AgBGeS$_{4}$ (I-4)
functional: PBEsol
hole effective mass (harmonic mean over directions): 1.908 m₀
median energy of optical transitions: 4.952 eV

ordered In$_{0.5}$Al$_{0.5}$S (Cm)
functional: PBEsol
hole effective mass (harmonic mean over directions): 0.303 m₀